{"formula": "3C-gallium(III) phosphide", "case": "arsenic on the gallium site (As_Ga), charge-neutral", "xc": "HSE06", "remark": "from a small supercell, whose images affect the defect strongly", "distance from As to P (the 4 nearest P) [Å]": 2.49}
{"formula": "zinc-blende BP", "sg": "F-43m", "case": "As on B's site, charge +1, 1 unpaired electron", "xc": "PBEsol", "remark": "from a small supercell, whose images affect the defect strongly", "distance from As to P (the 3 nearest P) [Å]": 2.25, "stretching force constant between As and P (the 3 nearest P) [eV/Å²]": 10.8, "distance from As to P (the 4th nearest P) [Å]": 2.26, "stretching force constant between As and P (the 4th nearest P) [eV/Å²]": 11.6}